First-principles data

GGA-PBEsol predicts that Ta substituting for Nb in LaNb2Fe9 [C2/m] (1 in 6) has a lattice constant a of 8.368 Å, a lattice constant b of 4.831 Å, a lattice constant c of 8.324 Å, a mean distance from the doped site to its 16 nearest neighbours of 2.849 Å and a change in volume per atom of -0.011 %.
HSE predicts that ScHf$_2$Rh$_4$Zn(10-10) [R-3m, #166] (3.9 Å film) (remark: doubtful: it includes the strain energy of another functional's geometry) has a surface energy of 2.03 J/m².
HSE predicts that RbTlCdSe2 [C2/m] has a calculated smallest direct gap of 2.354 eV and a hole mass (harmonic mean over directions) of 1.002 m_e.
GGA-PBEsol gives the neutral Mg vacancy ($\mathrm{V_{Mg}}$) (site 1 of 3) in Mg$_3$Cd$_3$S$_4$Te$_2$ [Pm, #6] (24-atom cell) (remark: doubtful: the moment doesn't fit the electron count, so bands are partly filled on this k-mesh) a net spin moment of the cell of 1.053 μB and a largest spin moment on one atom of 0.195 μB.
r²SCAN gives LaRh$_4$Ge$_2$ [P4$_2$/mnm, #136] an energy of formation of -0.72 eV per atom.
r²SCAN gives La6RhP2S3 [C2/m] a lattice constant a of 18.36 Å, a lattice constant b of 4.201 Å and a lattice constant c of 8.529 Å.
vdW-DF2 gives the (10-11) surface of BaCa2P2 [P-3m1] (14.5 Å film) an ionization potential of 3.65 eV.
HSE predicts that a Nb substitutional on Si ($\mathrm{Nb_{Si}}$) in Mg$_2$SiO$_4$ (magnesium orthosilicate) [P-3m1, #164] (1 in 6) (remark: doubtful: it includes the strain energy of another functional's geometry) has a substitution energy of 2.96 eV.
GGA-PBEsol predicts that the neutral Nb vacancy ($\mathrm{V_{Nb}}$) (8-fold site) in Nb$_6$WRh [I4/mmm, #139] (32-atom cell, from the pure elements) has a defect formation energy of 3.28 eV.
DFT-LDA predicts that the neutral F vacancy ($\mathrm{V_{F}}$) (site 1 of 3) in ScMnF$_5$ [C2/c, #15] (28-atom cell) has a net spin moment of the cell of 19 μB and a largest spin moment on one atom of 4.852 μB.
r²SCAN-L gives Ti4MoWP4 [P4/m] an energy of formation of -0.88 eV per atom.
HSE gives a Li substitutional on Zn ($\mathrm{Li_{Zn}}$) (site 2 of 4) in Cd$_2$Zn$_4$STe$_5$ [P1, #1] (1 in 8) a calculated widest gap near the Fermi level of 1.812 eV and a calculated gap between filled and empty levels of 0.000 eV.